Simulation summary

| crystal | space group | case | theory | remark | result |
|---|---|---|---|---|---|
| amorphous GeO2 | - | reaction Ge-O + HBr → Ge-Br + H-O of one molecule with one Ge-O bond, at one 1.76 Å bond picked as typical, with the attacked Ge bonded to 4 O, and the leaving O to 2 Ge at an angle of 116° to the bond, at the transition state | r²SCAN+rVV10 | a learned potential made the glass; the highest of 2 saddles; the attacked bond doesn't fully break | Ge–O distance (attacked atom to leaving atom) 1.92 Å; separation between the Ge under attack and the incoming molecule's Br 2.92 Å; distance between the attacking molecule's bromine and the transferring hydrogen 2.28 Å; interatomic distance between the departing O and the migrating H 1.01 Å |
| monoclinic Al7BN8 | Cm | Mn-on-Al substitution, an ordered alloy, on the 4b site with 4 N neighbours at a mean 1.90 Å | HSE06 | less sure for a partly filled d or f shell; the host's gap may be too narrow; this method missed its lab check | E(+1/+2) - E_VBM 1.15 eV; E_CBM - E(+1/+2) 3.89 eV; E(0/+1) - E_VBM 1.40 eV; E_CBM - E(0/+1) 3.64 eV; E(−1/0) - E_VBM 2.22 eV; E_CBM - E(−1/0) 2.83 eV |
| β-trisilicon tetranitride | - | K-on-Si substitution, charge -3, K relaxed off the site, like an interstitial beside a vacancy, no free-carrier scattering, 1e20 defects/cm³ | HSE06 (partly with r²SCAN force constants) + T-matrix and Boltzmann transport | the same calculation in r2SCAN missed its lab check on dopants that give free carriers; the defect's scattering is probably a little low; this method makes the pure crystal's conductivity far too high; rough, as a distortion around the defect is nearly unstable | avg. phonon-defect relaxation rate 1/τ_def (f = 2 THz) 1.5 ns⁻¹; avg. phonon-defect relaxation rate 1/τ_def (f = 3 THz) 120 ns⁻¹; avg. phonon-defect relaxation rate 1/τ_def (f = 4 THz) 27 ns⁻¹; avg. phonon-defect relaxation rate 1/τ_def (f = 6 THz) 170 ns⁻¹; avg. phonon-defect relaxation rate 1/τ_def (f = 8 THz) 240 ns⁻¹; avg. phonon-defect relaxation rate 1/τ_def (f = 12 THz) 210 ns⁻¹ |
| Pt(111) with one fcc-bound O atom per four top-layer Pt atoms (2×2 periodicity) | - | C atom (in C9H9O3Ru; bonded to 2 H, C and Ru; C-C 1.44 Å, C-Ru 2.21 Å) of the adsorbed product of the step Ru(dmbd)(CO)3 → C9H9O3Ru* + H* (Ru(dmbd)(CO)3 dissociates at a C-H bond of one of the diene's methyls; dmbd = 2,3-dimethylbutadiene), coverage 0.94 per nm² | r²SCAN on r²SCAN+rVV10 geometries | the program warned about the relaxation's electronic state; the product may have lower forms | Bader charge on C in the ground state -0.15 e; C Bader charge (core-hole state, incl. hole charge) -1.18 e; number of electrons gained by the adsorbate on core-hole formation from Bader analysis, which overestimates the charge transfer 0.78 |